| Formula | Case | Theory | Remark | Si segregation energy relative to the slab centre (negative if favourable) [eV per Si] |
|---|---|---|---|---|
| free-standing (111) slab of monoclinic (P21/c) Hf₀.₅Zr₀.₅O₂ with 6 cation layers | Hf and Zr in alternate planes, bare, doped with 1 Si for Hf per 49 Å² cell, dopants in the second cation layer | LDA on r²SCAN+rVV10 geometries | the same calculation in r2SCAN+rVV10 missed its lab check | -0.749 |